Calculated properties

HSE06 run on rhombohedral Pb2HfTiO6 [R3] finished: calculated minimum direct band gap = 3.92 eV, calculated energy gap including spin-orbit interaction = 3.66 eV
r2SCAN run on (101) monoclinic Cs3TlSb2 surface [C2/m] finished: E_surf = 0.11 J m-2
r2SCAN, from the optical spectrum run on FeAl2TiN4 [P3m1], wavelength: 555, thickness: 200 finished: plasma frequency ωp of the free electrons = 1.17 eV
r2SCAN run on (013) orthorhombic Ho2Al surface [Pnma] finished: E_surf = 1.18 J m-2
r2SCAN run on tetragonal Ag2FeSnS4 [I-4] finished: crystal density = 4.69 g/cc, formation energy with respect to competing phases = 14 meV atom⁻¹, cohesive energy of the solid = 3.58 eV atom⁻¹; vs experiment: Ag2FeSnS4 (hocartite, tetragonal, I-42m): density 4.77 g/cm³
r2SCAN+U run on triclinic Na3CaFe2(PO4)3 [P-1] finished: minimum optical vibrational frequency = 67 cm^-1
r2SCAN+rVV10 run on (210) tetragonal InSn surface [P4/mmm] (remark: perhaps lowered by a distortion) finished: E_surf = 0.46 J m-2
r2SCAN run on (010) monoclinic NaAl4W3Re4O27 surface [Pc] finished: E_surf = 1.16 J m-2
perturbation theory (r2SCAN) run on Ba3BiN [P63/mmc] finished: high-frequency dielectric constant ε∞ used in the AMSET calculation = 9.7
r2SCAN+rVV10 run on TlIn5P6 [P31m], (2-1-12) surface (remark: may be polar) finished: E_surf = 0.93 J m-2
r2SCAN run on orthorhombic Zn5Ga20O2N22 [Imm2] finished: rigidity modulus = 39 GPa, tensile modulus = 107 GPa
r2SCAN run on rhombohedral W3N [R-3c] finished: rigidity modulus = 157 GPa, tensile modulus = 410 GPa
HSE06 run on orthorhombic CsKrF3 [Cmmm] finished: calculated band gap = 2.28 eV
r2SCAN+rVV10 run on (010) triclinic Ta2SiTe4 surface [P-1] finished: E_surf = 0.17 J m-2
PBEsol run on (30-31) D019 Ti3In surface finished: E_surf = 1.92 J m-2
r2SCAN run on hexagonal Mg2Pt [P6222] finished: volume = 16.8 A^3/atom
r2SCAN run on Sr6Ca2ScO9 [P-31m] finished: rigidity modulus = 67 GPa, tensile modulus = 167 GPa
r2SCAN+rVV10 run on hexagonal Sc2AsTe [P63/mmc] finished: rigidity modulus = 55 GPa, tensile modulus = 136 GPa
anisotropic Eliashberg theory in PBEsol run on triclinic HfZr2TiPt4 [P1] finished: critical temperature within the anisotropic Migdal–Eliashberg formalism = 0.0 K
r2SCAN+U run on triclinic Ba2SrCoO4(O2) [P-1] finished: bulk elastic modulus = 62 GPa
rev-vdW-DF2 run on HgSbP [P3m1] finished: volume = 25.0 A^3/atom
r2SCAN+rVV10 run on (001) monoclinic Hg2PoSe surface [P2/m] finished: work function φ = 4.53 eV
r2SCAN run on orthorhombic CoNi2Ga2Ge [Cmcm] finished: lowest principal value of ρe-ph at 300 K from r2SCAN with any correction for spin-orbit interaction = 3.26 μΩ-cm
r2SCAN run on cubic Co3Ge [Pm-3m] finished: net magnetic moment μ = 1.20 μ_B/atom